DFT results

Calculations on the (10-10) surface of TaAs (space group P63/mmc) (17.3 Å film) with DFT-r2SCAN yield a surface energy of 1.6 J/m2.

Calculations on LiScPdGe (space group F-43m, cubic) with r²SCAN-L yield a calculated lowest direct bandgap of 1.062 eV.

With DFT (LDA), we obtain for YIr2B2 (space group Fddd, orthorhombic) a density of states N(E) averaged over approximately EF ± 0.2 eV of 0.471 states/eV per atom.

With rev-vdW-DF2, we obtain for Na2PtI6 (space group R-3, rhombohedral) a length of lattice vector a of 7.617 angstrom, a lattice parameter c of 18.85 angstrom, a theoretical density of 5.273 g cm⁻³, a mean nearest-neighbor separation of 2.819 angstrom and a mean interlayer d-spacing of 6.282 angstrom.

Calculations on Rh4Ni (space group I4/mmm) with DFT-HSE06 yield a calculated Eg of 0.0 eV.

Calculations on Ga_Mn (7-fold site) in manganese selenide (space group Pmm2, orthorhombic) (1-in-12 replacement) with r²SCAN+rVV10 yield a cell spin magnetic moment of 4.019 Bohr magnetons and a maximum spin magnetic moment on a single atom of 4.403 Bohr magnetons.

Calculations on Co7Ag5Cu2 (space group P3m1, trigonal) with DFT-r2SCAN yield a length of lattice vector a of 2.663 angstrom and a lattice parameter c of 30.46 angstrom.

With HSE06+D3(BJ), we obtain for TaW4S8Se2 (space group P1, triclinic) (remark: doubtful: the average over energy may be far from the value at the Fermi level itself, and can even change the other way) a density of states N(E) averaged over approximately EF ± 0.4 eV of 0.172 states/eV per atom.

With DFT-HSE06, we obtain for the (10-10) surface of ZrNi3Zn2 (space group P-3m1) (10.8 Å film) a work function φ of 4.0 eV.

Calculations on CuAgZnSiS4 (space group I-4) with DD-RSH-CAM yield a calculated Eg of 3.5 eV.

With r²SCAN+SOC, we obtain for the Ir3Si (101) surface (space group I4/mcm, tetragonal) (film 10.9 angstroms in thickness) a work function φ of 5.1 eV.

Calculations on α-copper(II) orthovanadate (space group P-1, triclinic) with HISS yield a maximum spin magnetic moment on a single atom of 0.809 Bohr magnetons.

With DFT-PBEsol, we obtain for a neutral Ru vacancy in Li2MgRuO4 (space group P2/m) (32-atom cell) a density of states N(E) averaged over approximately EF ± 0.4 eV of 0.304 states/eV per atom, a spin polarisation in the vicinity of the Fermi level of 37.03 %, a cell spin magnetic moment of 7.922 Bohr magnetons and a maximum spin magnetic moment on a single atom of 1.543 Bohr magnetons.

Calculations on the YHOSe (100) surface (space group P21/m, monoclinic) (film 20.6 angstroms in thickness) with HISS yield a calculated lowest direct bandgap of 4.027 eV.

With DFT-HSE06, we obtain for MgZn3Se2TeS (space group Cm, monoclinic) a calculated Eg of 2.2 eV.

With DFT-PBEsol, we obtain for the CdHg3ZnSe5 (100) surface (space group Imm2, orthorhombic) (film 8.5 angstroms in thickness) a CBM depth below vacuum of 4.6 eV.

Calculations on CdIn7P4As3Sb (space group P1) (middle pair) with DFT-r2SCAN yield a length of lattice vector a of 8.494 angstrom, a unit-cell parameter b of 8.512 angstrom, a lattice parameter c of 14.35 angstrom and a minimum distance between the two cadmium atoms of 4.752 angstrom.

Calculations on the CaYAgS3 (010) surface (space group P21/m, monoclinic) (film 7.8 angstroms in thickness) with DFT (LDA) yield a calculated Eg of 1.7 eV.

With DFT-r2SCAN, we obtain for Co substituting for Fe (4-fold site) in H3Fe2O3Cl (space group R-3m) (1 in 8) a length of lattice vector a of 6.941 angstrom, a lattice parameter c of 14.36 angstrom, an average of the 4 shortest interatomic distances from the doping site of 2.066 angstrom and a volumetric strain based on volume per atom of -0.200 %.

With DFT-r2SCAN, we obtain for I_Te (next to 1 Hg, 1 Mg and 2 Zn) in Mg2HgZnTe4 (space group Pm, monoclinic) (1-in-16 replacement) a ΔE_sub of 0.7 eV.

With HISS, we obtain for Al_Ir[0] in MgIrRhAl (space group F-43m, cubic) (supercell of 32 atoms) a density of states N(E) averaged over approximately EF ± 0.4 eV of 0.165 states/eV per atom.

Calculations on GaGe3C3N (space group Pm, monoclinic) with DFT-HSE06 yield a calculated Eg of 2.9 eV.

Calculations on S_Br (site 1 of 3) in ZrIBr2 (space group Amm2, orthorhombic) (1-in-16 replacement) with DFT (LDA) (remark: doubtful) yield a calculated largest spacing between adjacent energy levels near the Fermi level of 0.223 eV.

Calculations on B_Al in NiAs-type aluminum phosphide (1-in-18 replacement) with DFT-r2SCAN yield a density of states N(E) averaged over approximately EF ± 0.4 eV of 0.150 states/eV per atom.